DFT results

sapphire (aluminium oxide), Cr incorporated on the Al sublattice (Cr_Al), q = -1, 4 unpaired spins; r²SCAN; Cr displacement from the ideal lattice site: 0.09 Å
zinc-blende aluminum arsenide, Cr incorporated on the Al sublattice (Cr_Al), q = -1, 4 unpaired spins; r²SCAN; Cr displacement from the ideal lattice site: 0.01 Å